Simulation summary

When Hf1 I2 O1 (R3m) (external pressure of 1 GPa) is calculated with LDA, the volume per atom is 22.1 Å³/atom.

We ran GGA-PBEsol on F4 Nb3 O8 Ta1 (Pmm2) and found that its volume per atom is 15.0 Å³/atom.